Computed values

Crystal & Space group & Functional & Heat of formation [eV atom⁻¹] \\
\hline
C$_{10}$H$_{12}$AgF$_{3}$N$_{2}$O$_{2}$ & No. 2 & r2SCAN+rVV10 & -0.44 \\
Rb$_{4}$CdV$_{5}$O$_{15}$Cl & No. 75 & DFT (r2SCAN) & -2.45 \\
BaSrTiSe$_{4}$ & No. 11 & r2SCAN+rVV10 & -1.93 \\
YRhPdSi$_{2}$ & No. 119 & DFT (r2SCAN) & -1.05 \\